DFT results

Ba$_{6}$MgAu (I4/mmm, no. 139) by DFT-HSE06 => stiffness matrix element C33 19.60 GPa, stiffness matrix element C44 8.29 GPa, isotropic Poisson ratio (VRH) 0.225, v$_{L}$ (polycrystal) 2.312 km s⁻¹, transverse elastic wave velocity in the polycrystal 1.377 km s⁻¹, Debye temperature (elastic) 121.9 K
Mg$_{2}$Pt$_{9}$Pd (P4/mmm, no. 123) by DFT-r2SCAN => stiffness matrix element C33 302.3 GPa, stiffness matrix element C44 101.2 GPa, isotropic Poisson ratio (VRH) 0.334, v$_{L}$ (polycrystal) 4.357 km s⁻¹, transverse elastic wave velocity in the polycrystal 2.174 km s⁻¹, Debye temperature (elastic) 293.5 K
TlIrS$_{2}$ (P6$_{3}$/mmc, no. 194) by DFT-PBEsol => stiffness matrix element C33 68.44 GPa, stiffness matrix element C44 18.78 GPa, isotropic Poisson ratio (VRH) 0.350, v$_{L}$ (polycrystal) 3.347 km s⁻¹, transverse elastic wave velocity in the polycrystal 1.609 km s⁻¹, Debye temperature (elastic) 199.1 K
Nb3TiB2Sn2 (P3m1) by DFT-PBEsol => stiffness matrix element C33 261.9 GPa, stiffness matrix element C44 119.4 GPa, isotropic Poisson ratio (VRH) 0.262, v$_{L}$ (polycrystal) 5.949 km s⁻¹, transverse elastic wave velocity in the polycrystal 3.377 km s⁻¹, Debye temperature (elastic) 444.6 K
rhombohedral CdSnO$_{3}$ by DFT-PBEsol => stiffness matrix element C33 171.3 GPa, stiffness matrix element C44 31.38 GPa, isotropic Poisson ratio (VRH) 0.358, v$_{L}$ (polycrystal) 5.372 km s⁻¹, transverse elastic wave velocity in the polycrystal 2.529 km s⁻¹, Debye temperature (elastic) 359.8 K [measured: CdSnO3 (perovskite structure, Pnma): longitudinal speed of sound = 6.33 km/s (polycrystal), transverse speed of sound = 3.38 km/s (polycrystal)]
CsYCdCl$_{6}$ (P312, no. 149) by DFT-r2SCAN => stiffness matrix element C33 14.42 GPa, stiffness matrix element C44 6.32 GPa, isotropic Poisson ratio (VRH) 0.340, v$_{L}$ (polycrystal) 2.809 km s⁻¹, transverse elastic wave velocity in the polycrystal 1.385 km s⁻¹, Debye temperature (elastic) 141.1 K
Ruddlesden-Popper Ba$_{2}$ZrO$_{4}$ by DFT-r2SCAN => stiffness matrix element C33 198.1 GPa, stiffness matrix element C44 45.31 GPa, isotropic Poisson ratio (VRH) 0.282, v$_{L}$ (polycrystal) 5.704 km s⁻¹, transverse elastic wave velocity in the polycrystal 3.141 km s⁻¹, Debye temperature (elastic) 405.8 K
MgIn2P2 (P63/mmc) by DFT-r2SCAN => stiffness matrix element C33 134.3 GPa, stiffness matrix element C44 26.69 GPa, isotropic Poisson ratio (VRH) 0.265, v$_{L}$ (polycrystal) 4.889 km s⁻¹, transverse elastic wave velocity in the polycrystal 2.763 km s⁻¹, Debye temperature (elastic) 322.8 K
SrNiSn$_{2}$Ge (I4mm, no. 107) by DFT-r2SCAN => stiffness matrix element C33 121.0 GPa, stiffness matrix element C44 37.87 GPa, isotropic Poisson ratio (VRH) 0.278, v$_{L}$ (polycrystal) 4.203 km s⁻¹, transverse elastic wave velocity in the polycrystal 2.332 km s⁻¹, Debye temperature (elastic) 273.5 K
Ta$_{3}$Ru$_{4}$Zn (R-3m, no. 166) by DFT-PBEsol => stiffness matrix element C33 419.4 GPa, stiffness matrix element C44 94.82 GPa, isotropic Poisson ratio (VRH) 0.326, v$_{L}$ (polycrystal) 5.327 km s⁻¹, transverse elastic wave velocity in the polycrystal 2.709 km s⁻¹, Debye temperature (elastic) 367.6 K
Al2SbBi (P-4m2), on the lattice of Ga2SbBi by DFT-PBEsol => stiffness matrix element C33 75.37 GPa, stiffness matrix element C44 33.52 GPa, isotropic Poisson ratio (VRH) 0.287, v$_{L}$ (polycrystal) 4.042 km s⁻¹, transverse elastic wave velocity in the polycrystal 2.210 km s⁻¹, Debye temperature (elastic) 235.9 K
KIrS$_{2}$ (P-3m1, no. 164) by DFT-PBEsol => stiffness matrix element C33 111.5 GPa, stiffness matrix element C44 31.02 GPa, isotropic Poisson ratio (VRH) 0.273, v$_{L}$ (polycrystal) 4.646 km s⁻¹, transverse elastic wave velocity in the polycrystal 2.598 km s⁻¹, Debye temperature (elastic) 317.6 K
Ba$_{2}$CaSe$_{3}$ (P-3m1, no. 164), same cell size and shape as Ba$_{2}$CaS$_{3}$ by DFT-r2SCAN => stiffness matrix element C33 93.95 GPa, stiffness matrix element C44 50.21 GPa, isotropic Poisson ratio (VRH) 0.301, v$_{L}$ (polycrystal) 4.538 km s⁻¹, transverse elastic wave velocity in the polycrystal 2.421 km s⁻¹, Debye temperature (elastic) 260.3 K
Sc8HfP6 (R-3), at 1.5 GPa by DFT-PBEsol => stiffness matrix element C33 81.94 GPa, stiffness matrix element C44 69.19 GPa, isotropic Poisson ratio (VRH) 0.258, v$_{L}$ (polycrystal) 5.824 km s⁻¹, transverse elastic wave velocity in the polycrystal 3.328 km s⁻¹, Debye temperature (elastic) 410.1 K
KCdCl$_{2}$Br (P4/mmm, no. 123) by DFT-PBEsol => stiffness matrix element C33 58.98 GPa, stiffness matrix element C44 8.84 GPa, isotropic Poisson ratio (VRH) 0.325, v$_{L}$ (polycrystal) 3.837 km s⁻¹, transverse elastic wave velocity in the polycrystal 1.952 km s⁻¹, Debye temperature (elastic) 212.0 K
Nb$_{6}$WPd (I4/mmm, no. 139) by DFT-r2SCAN => stiffness matrix element C33 290.2 GPa, stiffness matrix element C44 66.04 GPa, isotropic Poisson ratio (VRH) 0.350, v$_{L}$ (polycrystal) 5.324 km s⁻¹, transverse elastic wave velocity in the polycrystal 2.556 km s⁻¹, Debye temperature (elastic) 330.5 K